{"compound": "the reaction Ru(hfac)2(CO)* → Ru(hfac)2* + CO* on Ru(0001)", "system": "hfac: hexafluoroacetylacetonate", "method": "r²SCAN+rVV10//rev-vdW-DF2", "remark": "this method puts whole depositions too far uphill", "reaction energy with each species adsorbed separately [eV]": -0.28}
{"compound": "dissociation of adsorbed CH2C into CHC* and H* on Al-terminated Al3Ta(110)", "method": "rev-vdW-DF2", "remark": "not checked against measurements", "reaction energy with each species adsorbed separately [eV]": 0.80}
{"compound": "α-cristobalite SiO2(101) with 4.9 single silanols per nm²", "system": "reaction O-ZrCl3* + H → O-ZrCl2* + HCl (ligand's removal by a hydrogen atom; following O-H* + ZrCl4 → O-ZrCl3* + HCl; the grafted Zr is bonded to one O and one OH of the surface), 1.63 nm² cell", "method": "RPBE//r²SCAN+rVV10", "remark": "not checked against measurements", "overall reaction energy ΔE (isolated reactants → isolated products) [eV]": 0.09, "reaction energy ΔE_r before product desorption, referenced to the separated reactants [eV]": -0.08, "ΔE_des (gaseous product) [eV]": 0.18}
{"compound": "reaction C6H6* → CHCHCHCHCHCH* on Rh(111)", "method": "optB88-vdW//rev-vdW-DF2", "remark": "not checked against measurements", "reaction energy with each species adsorbed separately [eV]": 0.89}
{"compound": "the reaction CH2CCHC(CH2)OH* → CH2CCHC(CH2)O* + H* on Mo(111)", "method": "optB88-vdW//rev-vdW-DF2", "remark": "not checked against measurements", "reaction energy with each species adsorbed separately [eV]": -1.35}
{"compound": "MoOBr3* → MoOBr2* + Br* on the Si-terminated tetragonal MoSi2(112) surface", "method": "r²SCAN+rVV10//rev-vdW-DF2", "remark": "this method puts whole depositions too far uphill", "reaction energy with each species adsorbed separately [eV]": -0.62}
{"compound": "cleavage of a bond to H in SiH3OCH(CH2N(CH3)2)(CH3)* forming SiH2OCH(CH2N(CH3)2)(CH3)* and H* on NiSi(111) terminated by a mixed Ni/Si layer", "method": "RPBE//rev-vdW-DF2", "remark": "not checked against measurements", "reaction energy with each species adsorbed separately [eV]": -0.89}
{"compound": "amorphous HfO2 surface bearing 6.7 OH groups per nm²", "system": "reaction O-H* + WCl5 → O-WCl4* + HCl, 1.19 nm² cell", "method": "rev-vdW-DF2//r²SCAN+rVV10", "remark": "not checked against measurements; one patch of a glass that a learned potential made; other bonds change too", "reaction energy from the separated reactants to the adsorbed products [eV]": -1.80, "overall reaction energy, separated reactants to separated products [eV]": -1.37, "energy of desorption of the volatile product [eV]": 0.43}
{"compound": "hydrogen-terminated Si(001)-2×1 surface with SB steps in the rebonded configuration", "system": "reaction H(g) + H* → H2(g) (abstraction by a radical) at a surface Si atom that is rebonded to a step, 4.73 nm² cell", "method": "rev-vdW-DF2//r²SCAN+rVV10", "remark": "not checked against measurements", "reaction energy ΔE, separated reactants → separated products [eV]": -1.28, "energy of the adsorbed products relative to the separated reactants, before desorption [eV]": -1.32, "energy required to desorb the gaseous product [eV]": 0.04}
{"compound": "amorphous Al2O3 surface bearing 7.2 OH groups per nm²", "system": "reaction [C8H17S]* + MoO2Cl2 → Cl* + [C8H17S]MoO2Cl at a full inhibitor layer of 1-octanethiol (bound by OctSH + OH* → C8H17S* + H2O; 4.5 per nm²), less one molecule per cell,, 1.11 nm² cell", "method": "HSE06-D3(BJ)//r²SCAN+rVV10", "remark": "not checked against measurements; one patch of a glass that a learned potential made; the slab has a lower form", "reaction energy from the separated reactants to the adsorbed products [eV]": -1.05, "overall reaction energy, separated reactants to separated products [eV]": 0.39}
{"compound": "*SiHCl2 → *SiHCl + *Cl over Cu(111)", "method": "optB88-vdW//rev-vdW-DF2", "remark": "not checked against measurements", "reaction energy with each species adsorbed separately [eV]": 0.03}
{"compound": "the reaction W(cyclo[CCHCHCHCH])* → W* + cyclo[CCHCHCHCH]* on W(110)", "method": "r²SCAN+rVV10//rev-vdW-DF2", "remark": "this method puts whole depositions too far uphill", "reaction energy with each species adsorbed separately [eV]": -0.05}
{"compound": "reaction H2* → 2 H* on Sc/Si-terminated ScSi(010) (axes c < a < b)", "method": "RPBE//rev-vdW-DF2", "remark": "not checked against measurements", "reaction energy with each species adsorbed separately [eV]": -0.55}
{"compound": "amorphous Hf2Si2O5N2", "system": "reaction Hf-N + H2O → Hf-OH + H-N of one molecule with one Hf-N bond, at one 2.08 Å bond picked as typical, with the attacked Hf bonded to 5 O and 2 N, and the leaving N to 1 Si and 2 Hf at angles of 106° and 122° to the bond", "method": "PBE0-D3(BJ) on r²SCAN+rVV10 geometries", "remark": "the same calculation in r2SCAN+rVV10 missed its lab check on reaction energies; a learned potential made the glass; other bonds change too; the search is unsure in glasses with a metal; the attacked bond doesn't fully break", "ΔE_r with respect to the isolated gas molecule and the empty glass host (exothermic if < 0) [eV]": 0.31}
{"compound": "clean TiN(100)", "system": "reaction [C6H13S]* + MoCl5 → Cl* + [C6H13S]MoCl4 at a full inhibitor layer of hexanethiol (bound by HexSH → C6H13S* + ½ H2; 5.6 per nm²), 1.78 nm² cell", "method": "rev-vdW-DF2//r²SCAN+rVV10", "remark": "not checked against measurements", "overall reaction energy, separated reactants to separated products [eV]": 0.41}
{"compound": "the reaction H2O* + O* → 2 OH* on Al-terminated RuAl(100)", "method": "RPBE//rev-vdW-DF2", "remark": "not checked against measurements", "reaction energy with each species adsorbed separately [eV]": -1.01}